Computed values

tetragonal ordered BaSi₀.₇₅Ge₀.₂₅N₂ (P4̄, No. 81) / r2SCAN50 (remark: doubtful: it includes the strain energy of another functional's geometry) / energy of mixing from BaSiN2 and BaGeN2 in the I-42d structure 10.82 meV/atom